First-principles data

formula; space group; system; method; remark; formation energy [eV]
Zr2N2O; I4/mmm; neutral N vacancy, 25-atom cell, from the pure elements; optPBE-vdW; doubtful: it includes the strain energy of another functional's geometry; 3.86
Al5RhY; P4/mmm, tetragonal; neutral vacant Rh site, 56-atom cell, from the pure elements; DFT (PBEsol); doubtful; 3.74
ZnCu2GeS2Se2; Fmm2, orthorhombic; neutral Ar interstitial defect, 40-atom cell, from the pure elements; DFT-LDA; doubtful: it includes the strain energy of another functional's geometry; 3.03
Pb6STe5; P-1, triclinic; neutral Cu interstitial defect, 24-atom cell, from the pure elements; PET-MAD-S 1.6 (machine-learned potential); -; 1.10
Rh12Ce4Si; Im-3m, cubic; neutral Si on the Rh site (12-fold site), 34-atom cell, from the pure elements; DFT (PBEsol); -; -1.18
AgPt2Sc; I4/mmm, tetragonal; neutral Ag on the Pt site, 32-atom cell, from the pure elements; r²SCAN+rVV10; -; 1.08
AlGa2InAs4; C2/m, monoclinic; neutral Al on the Ga site, 32-atom cell, from the pure elements; PET-OMat-S (machine-learned potential); -; -0.37
Al2Ga3N2P3; Cm, monoclinic; neutral vacant Ga site (site 2 of 3), 30-atom cell, from the pure elements; r²SCAN+rVV10; -; 4.73
Zn5CdS5Te; P3m1, trigonal; neutral vacant S site (site 5 of 5), 36-atom cell, from the pure elements; hybrid DFT (HSE06); doubtful: it includes the strain energy of another functional's geometry; 3.87
ZrHf2C2N; P-3m1, trigonal; neutral Zr on the Hf site, 24-atom cell, from the pure elements; r²SCAN+SOC; doubtful: it includes the strain energy of another functional's geometry; 0.08
Sc8GeAs5; I-4, tetragonal; neutral vacant As site (site 2 of 2), 28-atom cell, from the pure elements; r²SCAN+SOC; doubtful: it includes the strain energy of another functional's geometry; 4.07
BiScSe; P4/nmm, tetragonal; neutral H interstitial defect, 24-atom cell, from the pure elements; AM05; doubtful: it includes the strain energy of another functional's geometry; 0.29